AlSn4 (space group Ccce), (001) surface, 9.9 Å film | HSE06 | work function φ 4.23 eV
Ir2ZnAl, slab model of the (110) surface, ca. 13 Å thick, outermost iridium exchanged for cobalt | PBEsol | work function φ 4.80 eV
monoclinic Ba4Sn3Ge9 (space group Cm, #8) | r2SCAN | enthalpy of formation -0.36 eV atom⁻¹
cubic Ca12SnSi3O4 (space group Im-3m, #229) | r2SCAN | photon energy at which the absorption coefficient reaches 10 μm⁻¹ 0.468 eV | optical reflectance for 589 nm light 27.71 % | index of refraction at 589 nm 2.975 | absorption index k at 589 nm 0.813 | index of refraction at 193 nm 1.188 | absorption index k at 193 nm 1.578
tetragonal Sc2AlSi2 (100) (space group P4/mbm, #127), t_film = 13.1 Å | r2SCAN | work function φ 3.58 eV
hexagonal CaMg6Cu6 (space group P6/mmm, #191), neutral copper vacancy (V_Cu), 39-atom host supercell | HSE06 | D(E) averaged from about 0.4 eV below to about 0.4 eV above EF 0.333 states/eV per atom
orthorhombic Y2Ni4GeSb3 (space group C222, #21), palladium-on-nickel substitution (Pd_Ni) (site 2 of 3), 1 in every 12 substituted | PBEsol | length of lattice vector a 6.040 Å | unit cell dimension b 6.040 Å | unit-cell parameter c 9.902 Å | ⟨dNN⟩ (dopant site, 4-fold coordination) 2.607 Å | atomic volume change ΔΩ/Ω0 1.119 %
triclinic BiO2 (space group P-1, #2), palladium-on-bismuth substitution (Pd_Bi) (6-fold site), 1 in every 12 substituted | r2SCAN | length of lattice vector a 5.123 Å | unit cell dimension b 5.550 Å | unit-cell parameter c 6.620 Å | ⟨dNN⟩ (dopant site, 6-fold coordination) 2.002 Å | atomic volume change ΔΩ/Ω0 -2.879 %
tetragonal AgAlTe2 (space group I-42d, #122), phosphorus-on-silver substitution (P_Ag), 1 in every 8 substituted | HSEsol | calculated largest energy gap near the Fermi level 1.468 eV | calculated HOMO-LUMO gap 1.468 eV; vs experiment: undoped AgAlTe2 (I-42d): band gap 2.27 eV
tetragonal LaPdNiGe2 (space group P4/nmm, #129) | SevenNet-l3i5 (machine-learned potential) | atomic volume 18.5 Å³/atom
hexagonal K2HfH6 (space group P-62m, #189) | HSE06 | calculated largest energy gap near the Fermi level 4.867 eV | calculated HOMO-LUMO gap 4.867 eV
D019 Ni3Al | EAM (force field) | atomic volume 11.0 Å³/atom
tetragonal Rh5CuAl4 (space group P4/mmm, #123) | PBEsol (remark: without LO-TO splitting) | highest-frequency Γ mode without LO–TO splitting 403 cm^-1
tetragonal Cu2NiZnTe4 (space group I-42m, #121), lithium-on-copper substitution (Li_Cu), 1 in every 8 substituted | r2SCAN | substitutional energy -0.96 eV
cubic Ta4InSe4S4 (001) (space group F-43m, #216), t_film = 15.6 Å | PBEsol | surface energy per unit area 0.34 J m⁻²
CuTa2O6 (space group P-1), Ti substituting for Ta, 1 in 8 | r2SCAN (remark: not the ground state; doubtful: the cell may not be fully relaxed) | ⟨dNN⟩ (dopant site, 6-fold coordination) 2.010 Å
Ir3Si (space group I4/mcm), (101) surface, 4.4 Å film | r2SCAN | surface energy per unit area 2.39 J m⁻²
monoclinic FrRbK2Cl4 (space group P2/m, #10) | r2SCAN | average distance d_avg from Cl to the 6 nearest atoms 3.301 Å
orthorhombic Ra2MgSb2 (space group Ibam, #72) | r2SCAN | length of lattice vector a 7.628 Å | unit cell dimension b 14.74 Å | unit-cell parameter c 7.217 Å
monoclinic Zr4IrRh2Co (space group Pm, #6) | HSE06 (remark: doubtful: it includes the strain energy of another functional's geometry) | energy relative to the composition-weighted average of Zr4Rh3Co and Zr4Ir3Co in their Pm forms -6.654 meV atom⁻¹
MoPtNi2 (space group I4/mmm) | r2SCAN | D(E) averaged from about 0.4 eV below to about 0.4 eV above EF 0.806 states/eV per atom
triclinic FeGe3 (space group P-1, #2), neutral germanium vacancy (V_Ge) (site 2 of 3), in the iron-rich limit, using a cell of 32 atoms | r2SCAN (remark: doubtful) | formation enthalpy 0.69 eV
P, sheet | PBEsol+D3(BJ) | electron affinity χ 4.19 eV
orthorhombic Y4CuSn8 (space group Pmm2, #25), lanthanum-on-yttrium substitution (La_Y) (site 2 of 4), 1 in every 8 substituted | r2SCAN | substitutional energy -0.06 eV
orthorhombic Ni5Ge (110) (space group Cmme, #67), t_film = 6.0 Å | PBEsol | work function φ 5.10 eV
Al5As4Sb (space group Cm), Si substituting for As (site 2 of 2), 1 in 12 | LDA (remark: doubtful: it includes the strain energy of another functional's geometry) | substitutional energy 1.98 eV
trigonal Pt4Cu3Al3 (11-20) (space group P3m1, #156), t_film = 8.3 Å | WC | D(E) averaged from about 0.2 eV below to about 0.2 eV above EF 0.357 states/eV per atom
tetragonal SrRuSb2 (space group P4/nmm, #129) | PET-OMAD-S (machine-learned potential) (remark: without LO-TO splitting) | highest-frequency Γ mode without LO–TO splitting 239 cm^-1
orthorhombic Zr2CuGe4 (space group Cmcm, #63) | PET-OMat-S (machine-learned potential) | enthalpy of formation -0.54 eV atom⁻¹
trigonal La6Sb2AsBr6 (space group P-31m, #162) | rev-vdW-DF2 | atomic volume 33.8 Å³/atom
triclinic CdZn3Te4 (space group P1, #1), neutral cadmium on the zinc site (Cd_Zn) (site 2 of 3), 32-atom supercell, elemental reference states | SCAN+rVV10 (remark: doubtful: it includes the strain energy of another functional's geometry) | formation enthalpy -0.07 eV
orthorhombic Sr2CuO3 (space group Immm, #71), silver-on-strontium substitution (Ag_Sr), 1 in every 10 substituted | PBEsol | substitutional energy 5.67 eV